| crystal | space group | case | functional | remark | result |
|---|---|---|---|---|---|
| FePt2Ni | P4/mmm | V substituting for Ni, 1 in 8 | SOGGA | doubtful | density of states within about 0.4 eV of the Fermi level 0.963 states/eV per atom; spin polarisation near the Fermi level -52.48 %; net spin moment of the cell 34.28 μB; largest spin moment on one atom 3.146 μB |
| Co2Fe3Mn6Ge | Cmmm, orthorhombic | - | optPBE-vdW | doubtful: it includes the strain energy of another functional's geometry | energy of mixing from Mn6Co5Ge and Mn6Fe5Ge in the Cmmm structure 7.509 meV/atom |
| MnPdCaGe2 | I-4m2, tetragonal | - | r²SCAN | - | density of states within about 0.2 eV of the Fermi level 0.414 states/eV per atom; spin polarisation near the Fermi level 19.79 %; largest spin moment on one atom 3.829 μB |
| AlSiO3 | P-31m | - | PBEsol+D3 | - | hole mass (harmonic mean over directions) 0.836 m_e |
| Cu2MgSiTe4 | I-42m, tetragonal | - | HSE | - | computed widest gap near the Fermi level 1.558 eV; computed gap between filled and empty levels 1.558 eV |
| Ga2V5C3 | R-3m, rhombohedral | Vac_{V}× center (site 3 of 3), 40 atoms/cell | r2SCAN+SOC | - | density of states within about 0.4 eV of the Fermi level 0.466 states/eV per atom |
| (001)-oriented Fe2Mn5 surface | C2/c, monoclinic | thickness t = 6.2 Å | PBEsol+SOC | doubtful | density of states within about 0.2 eV of the Fermi level 1.309 states/eV per atom; largest spin moment on one atom 3.035 μB; largest orbital moment on one atom, in size 0.055 μB |
| In2SSe2 | C2/m, monoclinic | - | r2SCAN+D3(BJ) | - | electron effective mass 0.16 electron masses |
| SnP2O6F2 | P-3, trigonal | - | DFT-LDA | - | lowest optical phonon at the zone centre (negative if imaginary) 123.6 cm⁻¹ |
| (101)-oriented Al4Mo2Sc surface | I4/mmm, tetragonal | thickness t = 12.3 Å | HSE | - | computed band gap 0.00 eV |
| (010)-oriented AlIn2P3 surface | Cm, monoclinic | thickness t = 12.2 Å | HSE | - | ionization energy 5.81 eV |
| ordered GaP0.125As0.875 | I-42m, tetragonal | In_{Ga} center (next to 3 As and 1 P), substituted fraction x = 1/16 | HSE | - | substitution energy 0.39 eV |